First-principles data

MgZn2SSe2 in Immm
functional: DFT-PBEsol
formation energy: -0.7 eV per atom

Nb3V2Ge in Cmmm, #65
functional: DFT-r2SCAN
formation energy: -0.2 eV per atom

BaNiZnBr6 in P312
functional: DFT-PBEsol
formation energy: -1.2 eV per atom

Ag2CdSiS3Te in Cm, #8
functional: DFT-PBEsol
formation energy: -0.4 eV per atom

Ti3In in P4/mmm, #123
functional: optB88-vdW
formation energy: -0.1 eV per atom

ZnSiS3 in R-3, #148
functional: PET-OMat-S+D3(BJ) (machine-learned potential)
formation energy: -0.7 eV per atom

ScAgS2 in P-3m1
functional: DFT-HSE06
remark: doubtful: it includes the strain energy of another functional's geometry
formation energy: -1.4 eV per atom

AuInSb in P3m1
functional: DFT-PBEsol
formation energy: -0.1 eV per atom